Calculations on potarite (PdHg) (space group P4/mmm) (shear strain of +4.5% between the [100] and [001] directions) with DFT (PBEsol) yield an electronic DOS in a window of about ±0.2 eV centered on the Fermi energy of 0.267 states/eV per atom, an average electron speed at the Fermi level of 9.919 10⁵ m/s, a strain energy per atom of 8.243 meV atom⁻¹ and a σ<sub>shear</sub> of 3.233 GPa.
Calculations on CaLiGa<sub>3</sub> (space group I-4m2) with OFR2 yield an electronic DOS in a window of about ±0.2 eV centered on the Fermi energy of 0.347 states/eV per atom.
Calculations on hydrogen bromide (space group Fm-3m) (at 1.5 GPa) with r2SCAN+rVV10 yield an electronic DOS in a window of about ±0.2 eV centered on the Fermi energy of 0.392 states/eV per atom and an average electron speed at the Fermi level of 3.924 10⁵ m/s.
Calculations on Y<sub>2</sub>Zn<sub>2</sub>In (space group P4/mbm) with r2SCAN meta-GGA (remark: doubtful) yield an electronic DOS in a window of about ±0.2 eV centered on the Fermi energy of 0.741 states/eV per atom.
With DFT-LDA, we obtain for RuCoAg<sub>2</sub>Al<sub>6</sub> (space group P3m1) ((10-10) biaxial strain, ε = -1.2%) an electronic DOS in a window of about ±0.2 eV centered on the Fermi energy of 0.348 states/eV per atom.
Calculations on Pt<sub>4</sub>Pd<sub>4</sub>Ga (space group I4/mmm) (at the lattice parameters of Pt<sub>4</sub>Ni<sub>4</sub>Ga) with HSE06 hybrid DFT yield an electronic DOS in a window of about ±0.2 eV centered on the Fermi energy of 0.685 states/eV per atom.
Calculations on ZnGa<sub>3</sub> (space group P4/mmm) (uniaxial strain ε = +0.5% along [110]) with r2SCAN meta-GGA yield an electronic DOS in a window of about ±0.2 eV centered on the Fermi energy of 0.371 states/eV per atom, an average electron speed at the Fermi level of 12.62 10⁵ m/s and a uniaxial tensile stress (negative in compression) of 0.512 GPa.
With HSE06+D3(BJ), we obtain for TaSn<sub>2</sub>S<sub>4</sub>Se<sub>2</sub> (space group P3m1) an electronic DOS in a window of about ±0.2 eV centered on the Fermi energy of 0.191 states/eV per atom.
Calculations on Ti4AuAsP2 (space group P-6m2) with r2SCAN meta-GGA yield an electronic DOS in a window of about ±0.2 eV centered on the Fermi energy of 0.805 states/eV per atom.
With r2SCAN-L, we obtain for lanthanum diselenide (space group P4/nmm) (remark: doubtful: the cell isn't fully relaxed) an electronic DOS in a window of about ±0.2 eV centered on the Fermi energy of 0.170 states/eV per atom.
Calculations on Sc<sub>4</sub>BAs<sub>2</sub> (space group I4/mmm) (at the lattice parameters of Sc<sub>4</sub>BSb<sub>2</sub>) with DFT (PBEsol) yield an electronic DOS in a window of about ±0.2 eV centered on the Fermi energy of 0.726 states/eV per atom.
Calculations on vanadium(IV) oxide (space group Fmm2) with r2SCAN+D3(BJ) yield an electronic DOS in a window of about ±0.2 eV centered on the Fermi energy of 0.414 states/eV per atom, an average electron speed at the Fermi level of 1.556 10⁵ m/s, a spin polarization ratio near the Fermi energy of -74.38 % and a max. atomic spin moment m<sub>s</sub> of 0.649 Bohr magnetons.
Calculations on Ti<sub>5</sub>Mo<sub>4</sub>Ir (space group P4/mmm) with vdW-DF-C09 yield an electronic DOS in a window of about ±0.2 eV centered on the Fermi energy of 1.286 states/eV per atom.
With BLYP, we obtain for KPdF<sub>6</sub> (space group R-3m) an electronic DOS in a window of about ±0.2 eV centered on the Fermi energy of 1.112 states/eV per atom.
Calculations on HfSTe (space group Aem2) (shear strain of +6.75% between the [001] and [010] directions) with v2-sregTM yield an electronic DOS in a window of about ±0.2 eV centered on the Fermi energy of 0.209 states/eV per atom.
Calculations on MnFe (space group Cmmm) ((010) biaxial strain, ε = +2.4%) with HSE12s (remark: doubtful: the run may have ended in a false, metastable or unconverged electronic or spin state) yield an electronic DOS in a window of about ±0.2 eV centered on the Fermi energy of 0.411 states/eV per atom, a spin polarization ratio near the Fermi energy of -52.87 % and a max. atomic spin moment m<sub>s</sub> of 3.696 Bohr magnetons.